At the HSE level, orthorhombic Sc3NiZn2(100) surface (space group Cmmm, no. 65) (11.6 Å film) (remark: doubtful: it includes the strain energy of another functional's geometry) shows a γ_surf of 1.3 J m⁻².

According to HSE, neutral interstitial Ca in triclinic Ca2Au8Sn (space group P-1, no. 2) (33-atom cell) (remark: doubtful: the cell, or its vacuum, may be too small for this result) has a density of electronic states g(E) within roughly 0.4 eV on either side of the Fermi level of 0.249 states/eV per atom.

According to r²SCAN, a Zn atom occupying a Cu lattice site (site 3 of 3) in triclinic Cu2C3S3 (space group P-1, no. 2) (1 in 8) has a cell parameter a of 3.937 Å, a b-axis lattice constant of 8.194 Å, a lattice constant c of 8.314 Å, a mean dopant-site bond length (CN = 3) of 2.380 Å and a volume change per atom of 1.097 %.

At the SevenNet-0 (machine-learned potential) level, orthorhombic Ce2U2B3C5 (space group Pmm2, no. 25) shows an E_f of -0.4 eV/atom.

According to GGA-PBEsol, Ta substituting for Pb (site 1 of 2) in Pb3O4 (space group Pbam) (1 in 12) (remark: doubtful) has a total magnetic moment per cell of 0.333 μB and a largest single-site spin moment (m_max) of 0.059 μB.

At the HSE level, a neutral Ga vacancy in Zr4IrGa (space group P4/mcc) (24-atom cell) shows a density of electronic states g(E) within roughly 0.4 eV on either side of the Fermi level of 0.945 states/eV per atom.

According to HSE, monoclinic Fe5Pt4Pd(110) surface (space group P2/m, no. 10) (6.9 Å film) (remark: doubtful: it includes the strain energy of another functional's geometry) has a γ_surf of 2.0 J m⁻².

According to GGA-PBEsol, tetragonal Pt2AuZn3(110) surface (space group P4/mmm, no. 123) (6.0 Å film) has a WF of 4.8 eV.

At the GGA-PBEsol level, a thin (010)-oriented layer of La2AgSi (about 9 Å thick (on the ordered crystal's own axes), with Au for the outermost Ag) shows a computed energy band gap of 0.0 eV.

According to rev-vdW-DF2, a neutral Ge vacancy (site 1 of 7) in monoclinic ordered Sn0.125Ge0.875Se (space group Pm, no. 6) (32-atom cell, from the pure elements) (remark: doubtful: it includes the strain energy of another functional's geometry) has a defect formation enthalpy ΔH_f of 1.6 eV.

At the HISS level, tetragonal NbV5W4 (space group P4/mmm, no. 123) shows a computed energy band gap of 0.0 eV.

At the HISS level, hexagonal CaVGe3(11-20) surface (space group P63/mmc, no. 194) (12.3 Å film) shows a density of electronic states g(E) within roughly 0.2 eV on either side of the Fermi level of 0.326 states/eV per atom.

At the LDA level, tetragonal MnNiCu2(100) surface (space group I4/mmm, no. 139) (3.5 Å film) shows a computed energy band gap of 0.0 eV.

According to HISS+SOC, the (110) surface of IrPtSi (space group F-43m) (8.0 Å film) has a computed energy band gap of 0.0 eV.

According to SevenNet-l3i5 (machine-learned potential), a Lu atom occupying a Ca lattice site in cubic calcium metasilicate perovskite (space group Pm-3m, no. 221) (1 in 8) has an energy of substitution of -0.1 eV.

At the LAK level, a B atom occupying an O lattice site in hexagonal lithium niobite (space group P63/mmc, no. 194) (1 in 16) shows a computed energy of the lowest unoccupied state relative to the highest occupied state of 0.000 eV.